Calculated properties

PW6B95-D3(BJ)//ωB97X-D3(BJ) predicts that the initial complex formed between WO(NH2)Cl3 and NH3 in the gas phase before protolytic cleavage to WO(NH2)2Cl2 and HCl (spin multiplicity 1) (remark: not checked against measurements) has an enthalpy at 298 K relative to the separated reactants of -95.8 kJ/mol. PBE0-D3(BJ)//ωB97X-D3(BJ) predicts that the reactant complex of the gas-phase ligand exchange Hf(N(CH3)2)4 + SiH2I2 → Hf(N(CH3)2)3I + SiH2IN(CH3)2 (spin multiplicity 1) (remark: not checked against measurements) has an enthalpy at 298 K relative to the separated reactants of -48.9 kJ/mol. PBE0-D3(BJ)//ωB97X-D3(BJ) predicts that the product complex of the gas-phase protolysis Pt(CH2CHCH2)2 + HBr → Pt(CH2CHCH2)Br + CH3CHCH2 (singlet) (remark: not checked against measurements) has an enthalpy at 298 K relative to the separated reactants of -135.7 kJ/mol. r²SCAN-D4//ωB97X-D3(BJ) predicts that the prereaction complex for the insertion IrH(CO)4(g) + SiF2(g) → Ir(SiHF2)(CO)4(g) (spin multiplicity 1) (remark: not checked against measurements) has an enthalpy at 298 K relative to the separated reactants of -13.9 kJ/mol.